formula & space group & method & remark & result \\
\hline
trigonal Ba3Mg2Cu2As4 & P-3m1 & PBEsol & - & V/N 25 A^3/atom \\
orthorhombic Ga2SeTe2 & Imm2 & PBEsol & doubtful & average high-frequency dielectric constant 10.39; directionally averaged lattice thermal conductivity κL at 300 K 3.307 W/(m K); mean phonon thermal conductivity κph at 300 K, excluding phonon-isotope scattering 3.366 W/(m K); orientationally averaged refractive index in the long-wavelength limit 3.223 \\
orthorhombic La2HfN & Immm & r2SCAN & - & DOS near EF (about ±0.2 eV) 0.719 states/eV per atom; Fermi velocity averaged over the Fermi surface 3.429 10⁵ m/s \\
orthorhombic CsBi2F7 & Cmmm & r2SCAN & doubtful & me* 0.63 m_0 \\